Relaxed structures from a DFT study of S on Te's site at the perfect screw dislocation in ZnTe (F-43m)

They can include metastable forms and reference structures, such as a clean host or a free molecule. Learned potentials proposed many of the starting structures, and made any amorphous part.

The defect in the dipole's cell (STe287Zn288, charge +1, net moment 1 μB), relaxed in r2SCAN:
576
Lattice="22.9788 -21.1906 2.1604 22.2197 21.1906 -2.162 0 0 17.2967" pbc="T T T"
Zn 32.458 11.048 -1.055
Te 14.9 10.08 -0.821
Te 29.941 10.211 -0.834
Zn 14.915 7.428 -0.733
Zn 17.392 10.988 -0.673
Zn 27.397 14.601 -0.676
Te 19.932 6.588 -0.562
Te 27.444 6.681 -0.629
Te 22.415 10.149 -0.597
Zn 24.905 11.058 -0.641
Te 17.377 13.644 -0.649
Te 24.9 13.705 -0.574
Zn 22.418 7.502 -0.543
Zn 19.875 14.525 -0.54
Zn 19.954 3.94 -0.387
Te 19.845 17.171 -0.37
Zn 22.326 18.09 -0.357
Te 22.205 20.731 -0.074
Zn 17.65 0.378 0.044
Zn 25.075 0.48 -0.012
Te 15.208 -0.554 0.139
Zn 22.714 -3.101 0.328
Te 6.11 3.155 0.339
Te 27.759 -3.934 0.444
Zn 15.233 -3.17 0.548
Zn 38.792 3.883 0.457
Zn 30.269 -3.091 0.559
Te 36.334 2.889 0.637
Zn 8.561 4.1 0.64
Te 8.601 6.723 0.768
Te 32.83 -7.502 0.893
Zn 12.751 -6.667 0.95
Zn 33.742 7.5 0.944
Te 12.745 -4.037 0.959
Te 11.122 10.143 1.045
Zn 11.134 7.49 1.139
Te 33.726 10.144 1.064
Te 10.23 -7.495 1.233
Zn 35.355 -6.721 1.244
Te 35.36 -4.089 1.283
Zn 31.154 4.1 1.346
Te 31.208 6.718 1.276
Zn 13.635 10.977 1.307
Te 13.692 2.946 1.411
Zn 28.672 11.094 1.356
Zn 7.663 -3.084 1.543
Te 16.171 6.532 1.462
Zn 26.171 7.554 1.539
Te 18.653 10.108 1.503
Te 26.176 10.197 1.506
Te 28.674 13.739 1.453
Zn 16.123 14.497 1.519
Zn 16.177 3.869 1.638
Te 23.689 6.638 1.625
Zn 18.658 7.453 1.577
Zn 21.147 11.008 1.564
Te 21.139 13.657 1.613
Zn 23.629 14.566 1.606
Te 5.149 -3.938 1.667
Zn 37.845 -3.177 1.657
Te 28.71 3.159 1.696
Te 21.236 3.067 1.807
Zn 23.705 3.995 1.79
Te 23.597 17.215 1.774
Te 37.831 -0.549 2.004
Te 7.415 -0.416 1.976
Zn 40.279 0.378 2.124
Zn 2.451 0.471 2.084
Zn 28.757 0.545 2.133
Te 18.908 -0.508 2.228
Te 26.327 -0.423 2.186
Zn 13.82 0.315 2.201
Zn 21.357 0.431 2.158
Te 21.622 -18.128 2.449
Zn 24.096 -17.2 2.44
Zn 9.679 0.693 2.446
Te 23.985 -3.977 2.517
Zn 18.971 -3.148 2.525
Zn 4.844 4.041 2.514
Te 24.071 -14.558 2.625
Zn 26.464 -3.067 2.558
Te 40.096 3.013 2.561
Zn 19.051 -13.744 2.69
Zn 26.556 -13.643 2.693
Zn 21.533 -10.185 2.714
Te 21.527 -7.537 2.686
Zn 24.014 -6.627 2.677
Te 16.498 -4.061 2.701
Te 16.558 -14.653 2.813
Te 19.042 -11.096 2.784
Te 26.555 -10.997 2.752
Te 29.049 -7.452 2.819
Zn 16.512 -6.698 2.812
Te 31.565 -3.931 2.811
Te 9.87 3.254 2.832
Zn 29.049 -10.101 2.891
Zn 35.062 3.922 2.901
Zn 14.022 -10.202 3.005
Zn 31.559 -6.594 3.001
Te 35.009 6.573 3.043
Te 14.012 -7.563 3.076
Zn 11.504 -3.09 3.155
Te 34.226 -0.53 3.16
Zn 32.458 11.053 3.271
Zn 8.968 -6.578 3.445
Zn 34.07 -3.124 3.374
Te 11.644 -0.499 3.426
Te 12.4 6.578 3.356
Te 36.603 -7.564 3.451
Te 32.47 3.27 3.475
Zn 12.444 3.924 3.462
Zn 29.924 7.591 3.466
Te 14.901 10.082 3.488
Te 29.938 10.224 3.491
Te 8.974 -3.922 3.629
Zn 14.914 7.43 3.586
Zn 27.397 14.6 3.648
Te 27.44 6.688 3.695
Te 22.416 10.149 3.726
Zn 17.397 10.975 3.656
Zn 24.906 11.057 3.682
Te 17.387 13.625 3.685
Te 24.9 13.705 3.749
Te 39.071 -4.048 3.839
Zn 27.428 4.054 3.847
Te 19.933 6.59 3.761
Zn 22.42 7.501 3.781
Zn 19.878 14.524 3.782
Zn 3.865 -3.071 3.873
Zn 32.199 0.739 3.889
Te 17.485 3.004 3.86
Zn 19.956 3.941 3.937
Te 19.846 17.171 3.944
Zn 41.555 -3.141 3.965
Te 24.97 3.115 3.972
Zn 22.327 18.087 3.964
Te 3.716 -0.425 4.204
Zn 36.429 0.368 4.248
Zn 6.157 0.539 4.194
Te 22.605 -0.462 4.349
Te 41.466 -0.503 4.289
Zn 43.935 0.426 4.292
Zn 25.051 0.481 4.302
Te 22.223 20.729 4.253
Te 29.974 -0.415 4.369
Zn 17.654 0.378 4.368
Te 15.211 -0.553 4.464
Te 25.356 -18.083 4.581
Zn 20.352 -17.247 4.645
Te 20.236 -4.025 4.7
Zn 22.709 -3.104 4.652
Te 6.11 3.155 4.663
Te 20.322 -14.603 4.83
Zn 22.809 -13.69 4.798
Zn 20.262 -6.67 4.845
Te 27.741 -3.937 4.772
Zn 38.811 3.9 4.774
Te 27.82 -14.51 4.857
Te 22.799 -11.044 4.873
Zn 25.289 -10.136 4.905
Te 25.282 -7.487 4.857
Zn 15.235 -3.169 4.872
Zn 30.242 -3.082 4.879
Zn 15.302 -13.744 5.008
Zn 17.782 -10.218 4.962
Te 17.774 -7.575 4.962
Zn 27.775 -6.593 4.951
Te 36.314 2.978 4.967
Zn 8.561 4.1 4.964
Zn 30.306 -13.608 5.065
Te 15.281 -11.1 5.133
Te 30.316 -10.968 5.08
Te 8.602 6.723 5.091
Te 32.827 -7.489 5.217
Zn 32.835 -10.145 5.323
Zn 12.753 -6.665 5.274
Te 12.746 -4.036 5.284
Zn 33.744 7.498 5.264
Te 11.124 10.143 5.367
Te 33.728 10.143 5.387
Zn 11.135 7.491 5.462
Te 10.231 -7.491 5.558
Zn 35.33 -6.641 5.571
Te 35.308 -3.984 5.613
Zn 31.129 4.133 5.649
Te 31.202 6.743 5.603
Zn 13.639 10.978 5.613
Te 13.692 2.946 5.735
Zn 28.673 11.095 5.686
Te 16.172 6.531 5.781
Te 18.655 10.104 5.833
Te 26.177 10.198 5.833
Te 28.674 13.74 5.779
Zn 16.126 14.507 5.837
Zn 7.663 -3.085 5.868
Zn 18.66 7.45 5.903
Zn 26.172 7.555 5.867
Zn 21.148 11.007 5.888
Te 21.141 13.657 5.937
Zn 23.63 14.565 5.931
Te 5.149 -3.939 5.99
Zn 37.806 -3.15 6
Te 28.694 3.177 6.019
Zn 16.178 3.868 5.961
Te 23.69 6.638 5.952
Te 21.237 3.066 6.133
Zn 23.707 3.995 6.119
Te 23.597 17.214 6.098
Te 7.41 -0.416 6.3
Te 37.677 -0.518 6.406
Zn 2.465 0.473 6.408
Zn 28.687 0.564 6.445
Te 26.278 -0.425 6.507
Zn 13.82 0.314 6.525
Zn 21.359 0.431 6.487
Zn 40.164 0.39 6.467
Te 18.909 -0.508 6.555
Te 21.621 -18.127 6.773
Zn 24.096 -17.2 6.766
Te 23.976 -3.978 6.843
Zn 9.676 0.692 6.77
Zn 4.846 4.042 6.838
Te 24.072 -14.557 6.949
Zn 18.972 -3.149 6.85
Zn 26.454 -3.064 6.887
Te 40.085 3.024 6.889
Zn 19.055 -13.735 7.015
Zn 26.557 -13.642 7.017
Zn 21.534 -10.182 7.039
Te 21.525 -7.535 7.011
Zn 24.012 -6.627 7.004
Te 16.498 -4.062 7.025
Te 16.558 -14.639 7.133
Te 19.043 -11.089 7.108
Te 26.556 -10.996 7.076
Te 29.051 -7.45 7.145
Zn 16.513 -6.698 7.136
Te 31.56 -3.927 7.131
Zn 29.05 -10.1 7.217
Te 9.869 3.253 7.156
Zn 35.073 3.941 7.233
Zn 14.023 -10.202 7.328
Zn 31.562 -6.591 7.33
Te 14.013 -7.564 7.4
Te 35.013 6.585 7.374
Zn 11.504 -3.09 7.479
Zn 32.463 11.046 7.6
Te 36.61 -7.564 7.742
Te 11.643 -0.498 7.75
Te 32.483 3.27 7.739
Te 12.4 6.578 7.679
Zn 8.969 -6.58 7.771
Zn 34.056 -3.127 7.764
Zn 12.444 3.924 7.786
Zn 29.928 7.591 7.804
Te 14.902 10.08 7.801
Te 29.94 10.224 7.823
Zn 14.915 7.428 7.904
Te 8.975 -3.923 7.954
Te 27.442 6.692 8.026
Zn 17.393 10.985 7.979
Zn 24.907 11.057 8.008
Te 17.383 13.639 8.011
Zn 27.398 14.599 7.974
Te 19.934 6.587 8.086
Zn 22.42 7.501 8.106
Te 22.416 10.148 8.051
Te 24.901 13.704 8.073
Zn 19.878 14.526 8.103
Te 39.082 -4.035 8.151
Zn 3.865 -3.071 8.197
Zn 32.205 0.77 8.177
Te 17.485 3.004 8.184
Zn 27.432 4.058 8.183
Zn 41.567 -3.137 8.28
Te 24.975 3.117 8.304
Zn 19.957 3.938 8.263
Te 19.849 17.173 8.263
Zn 22.328 18.091 8.287
Te 3.714 -0.426 8.534
Zn 6.155 0.538 8.521
Te 41.466 -0.495 8.581
Te 29.954 -0.398 8.625
Zn 43.937 0.43 8.602
Zn 25.053 0.483 8.646
Te 22.203 20.732 8.58
Te 22.606 -0.459 8.684
Zn 17.654 0.377 8.695
Zn 36.474 0.354 8.697
Te 34.11 -0.721 8.796
Te 15.211 -0.555 8.789
Te 25.359 -18.082 8.905
Zn 20.352 -17.248 8.967
Te 20.235 -4.023 9.027
Zn 22.709 -3.101 8.98
Te 6.108 3.154 8.988
Zn 22.809 -13.689 9.122
Te 27.744 -3.932 9.096
Zn 38.818 3.908 9.109
Te 20.321 -14.604 9.154
Te 27.821 -14.51 9.181
Te 22.801 -11.043 9.197
Zn 25.291 -10.134 9.229
Te 25.285 -7.484 9.182
Zn 20.262 -6.667 9.171
Zn 15.235 -3.17 9.197
Zn 30.24 -3.055 9.185
Zn 15.308 -13.739 9.334
Zn 17.784 -10.213 9.287
Te 17.774 -7.572 9.288
Zn 27.779 -6.588 9.277
Te 36.327 2.977 9.296
Zn 8.56 4.098 9.288
Zn 30.307 -13.61 9.389
Te 30.317 -10.971 9.404
Te 8.601 6.72 9.416
Te 15.283 -11.096 9.458
Te 32.841 -7.499 9.54
Zn 32.835 -10.151 9.646
Zn 12.753 -6.667 9.599
Te 12.746 -4.038 9.608
Zn 33.756 7.483 9.606
Te 11.127 10.137 9.691
Te 33.731 10.132 9.718
Zn 11.134 7.486 9.787
Te 10.233 -7.496 9.884
Zn 35.374 -6.734 9.908
Te 31.217 6.711 9.927
Zn 13.653 10.935 9.947
Te 35.391 -4.107 9.953
Zn 31.163 4.093 9.965
Zn 28.672 11.095 10.015
Te 13.691 2.945 10.059
Te 16.169 6.532 10.104
Te 28.674 13.74 10.106
Zn 7.664 -3.086 10.191
Zn 18.658 7.449 10.224
Zn 26.171 7.556 10.196
Te 18.654 10.103 10.152
Te 26.176 10.199 10.16
Zn 21.147 11.008 10.211
Zn 16.133 14.51 10.181
Te 5.15 -3.939 10.314
Zn 37.853 -3.172 10.346
Te 28.718 3.169 10.345
Zn 16.177 3.869 10.283
Te 23.689 6.64 10.279
Te 21.141 13.658 10.259
Zn 23.631 14.566 10.253
Zn 23.708 3.997 10.448
Te 23.599 17.214 10.419
Te 21.239 3.067 10.461
Te 7.415 -0.417 10.622
Zn 2.45 0.472 10.734
Te 37.813 -0.535 10.802
Te 26.315 -0.419 10.84
Zn 13.82 0.314 10.85
Zn 21.36 0.432 10.82
Zn 40.266 0.388 10.8
Zn 28.739 0.553 10.76
Te 18.91 -0.507 10.883
Te 21.623 -18.123 11.095
Zn 24.098 -17.198 11.089
Zn 9.68 0.692 11.092
Te 23.982 -3.974 11.168
Zn 18.971 -3.147 11.177
Zn 26.46 -3.061 11.212
Te 40.101 3.024 11.216
Zn 4.844 4.042 11.163
Te 24.074 -14.554 11.272
Zn 19.059 -13.731 11.34
Zn 26.559 -13.639 11.341
Te 21.527 -7.532 11.336
Zn 24.014 -6.624 11.327
Te 19.045 -11.086 11.433
Te 26.56 -10.993 11.4
Zn 21.537 -10.179 11.363
Te 16.498 -4.062 11.351
Te 31.592 -3.917 11.444
Te 16.562 -14.634 11.461
Zn 29.055 -10.096 11.54
Te 29.064 -7.445 11.467
Zn 16.512 -6.699 11.462
Te 9.87 3.252 11.48
Zn 31.578 -6.583 11.647
Zn 35.111 3.887 11.576
Zn 14.023 -10.204 11.655
Te 14.012 -7.566 11.726
Te 35.026 6.547 11.71
Zn 11.504 -3.091 11.803
Zn 32.461 11.046 11.922
Te 12.4 6.575 12.004
Te 36.64 -7.616 12.083
Zn 8.969 -6.58 12.095
Zn 34.123 -3.256 12.084
Te 11.645 -0.5 12.074
Te 32.515 3.24 12.077
Zn 12.443 3.922 12.11
Zn 29.935 7.572 12.123
Te 14.906 10.065 12.142
Te 29.943 10.209 12.144
Zn 14.917 7.417 12.235
Te 8.974 -3.923 12.278
Te 27.446 6.684 12.35
Zn 17.398 10.969 12.304
Zn 24.903 11.059 12.333
Te 17.397 13.621 12.334
Zn 27.395 14.601 12.299
Te 19.931 6.59 12.41
Zn 22.416 7.503 12.431
Te 22.413 10.151 12.376
Te 24.898 13.706 12.399
Zn 19.887 14.524 12.43
Te 39.096 -4.024 12.516
Zn 3.867 -3.071 12.519
Zn 32.283 0.739 12.543
Te 17.482 3.006 12.509
Zn 27.446 4.049 12.507
Zn 41.581 -3.142 12.604
Te 24.985 3.116 12.629
Zn 19.954 3.941 12.587
Te 19.858 17.169 12.593
Zn 22.336 18.084 12.612
Te 3.72 -0.425 12.849
Zn 6.16 0.539 12.84
Te 34.329 -0.724 12.877
Te 41.469 -0.509 12.948
Zn 43.936 0.429 12.95
Te 22.237 20.727 12.897
Te 22.624 -0.457 13.01
Te 30.026 -0.412 12.963
Zn 17.652 0.38 13.02
Zn 25.075 0.482 12.975
Te 15.21 -0.554 13.114
Te 25.355 -18.081 13.23
Zn 36.76 0.308 13.154
Zn 20.359 -17.241 13.291
Zn 22.713 -3.1 13.305
Te 6.11 3.155 13.31
Zn 22.813 -13.686 13.446
Te 20.239 -4.022 13.351
Te 27.76 -3.931 13.416
Zn 38.831 3.909 13.441
Te 20.326 -14.599 13.478
Te 27.821 -14.509 13.506
Te 22.803 -11.04 13.521
Te 25.289 -7.482 13.504
Zn 20.263 -6.667 13.495
Zn 15.234 -3.17 13.521
Zn 30.266 -3.082 13.513
Zn 17.784 -10.217 13.613
Zn 25.293 -10.132 13.552
Te 17.775 -7.574 13.613
Zn 27.783 -6.588 13.595
Zn 8.561 4.099 13.611
Zn 15.308 -13.744 13.663
Zn 30.308 -13.607 13.713
Te 30.322 -10.967 13.727
Te 36.361 2.929 13.658
Te 8.601 6.722 13.739
Te 15.282 -11.101 13.785
Te 32.856 -7.488 13.862
Zn 12.752 -6.668 13.923
Te 12.745 -4.038 13.933
Zn 33.753 7.485 13.917
Zn 32.843 -10.145 13.968
Te 11.126 10.139 14.016
Te 33.729 10.133 14.037
Zn 11.134 7.487 14.11
Te 10.231 -7.497 14.208
Zn 35.402 -6.755 14.226
Te 31.221 6.695 14.249
Te 35.459 -4.122 14.268
Zn 31.179 4.074 14.311
Zn 13.649 10.94 14.278
Zn 28.672 11.091 14.332
Te 13.69 2.946 14.384
Te 16.169 6.531 14.437
Te 28.673 13.737 14.427
Zn 7.662 -3.084 14.516
Zn 26.171 7.553 14.516
Te 18.654 10.102 14.482
Te 26.175 10.197 14.481
Zn 21.146 11.008 14.538
Zn 16.126 14.522 14.468
Te 5.148 -3.938 14.64
Zn 16.176 3.869 14.611
Te 23.688 6.639 14.6
Zn 18.657 7.449 14.552
Te 21.14 13.657 14.59
Zn 23.63 14.566 14.581
Zn 37.873 -2.965 14.665
Te 28.729 3.154 14.671
Te 21.238 3.068 14.782
Zn 23.708 3.996 14.767
Te 23.597 17.214 14.751
Te 7.411 -0.415 14.947
S 37.891 -0.561 15.033
Zn 40.096 0.302 15.115
Zn 21.362 0.432 15.139
Zn 2.475 0.474 15.054
Zn 28.788 0.538 15.102
Te 18.912 -0.507 15.204
Te 26.35 -0.42 15.166
Zn 13.817 0.315 15.173
Te 21.619 -18.127 15.423
Zn 24.095 -17.201 15.416
Zn 9.675 0.693 15.419
Te 23.991 -3.973 15.491
Zn 18.972 -3.147 15.5
Zn 26.472 -3.064 15.534
Te 40.066 2.961 15.544
Zn 4.847 4.042 15.487
Te 24.071 -14.558 15.598
Zn 24.017 -6.623 15.65
Zn 19.062 -13.735 15.667
Zn 26.556 -13.643 15.666
Te 26.556 -10.997 15.724
Zn 21.538 -10.18 15.688
Te 21.53 -7.533 15.659
Te 16.498 -4.062 15.674
Te 16.566 -14.638 15.789
Te 19.046 -11.089 15.758
Te 29.055 -7.454 15.789
Zn 16.512 -6.699 15.785
Te 31.578 -3.943 15.774
Te 9.869 3.254 15.805
Zn 29.051 -10.103 15.863
Zn 35.101 3.931 15.915
Zn 14.022 -10.205 15.979
Te 14.012 -7.566 16.049
Zn 31.568 -6.607 15.97
Te 35.018 6.574 16.028
Zn 11.503 -3.09 16.127
Te 34.351 -0.672 16.295
Te 12.399 6.579 16.329
Te 36.632 -7.609 16.422
Zn 8.967 -6.579 16.417
Zn 34.114 -3.3 16.353
Te 11.642 -0.499 16.398
Te 32.509 3.241 16.447
Zn 12.443 3.925 16.435
Zn 29.931 7.575 16.438
Te 8.973 -3.923 16.601
Te 39.094 -4.01 16.776
Zn 3.865 -3.07 16.847
Te 17.483 3.005 16.833
Zn 27.442 4.046 16.822
Zn 41.587 -3.142 16.937
Zn 32.307 0.715 16.875
Te 24.98 3.114 16.946
Zn 36.713 0.258 17.061
Te 41.483 -0.505 17.211
Te 3.718 -0.425 17.182
Zn 43.949 0.43 17.236
Zn 6.158 0.539 17.169
Te 22.623 -0.459 17.326
Te 30.054 -0.419 17.334
Te 25.36 -18.082 17.553
Zn 20.331 -17.282 17.619
Te 20.24 -4.022 17.673
Te 20.311 -14.629 17.804
Te 27.82 -14.511 17.83
Zn 22.798 -13.702 17.771
Te 22.797 -11.052 17.845
Te 25.285 -7.488 17.828
Zn 20.264 -6.667 17.818
Zn 17.784 -10.215 17.937
Zn 25.287 -10.139 17.876
Te 17.776 -7.573 17.936
Zn 27.779 -6.592 17.92
Zn 15.309 -13.741 17.99
Zn 30.306 -13.611 18.037
Te 15.283 -11.098 18.108
Te 30.314 -10.972 18.052
Zn 32.834 -10.155 18.294
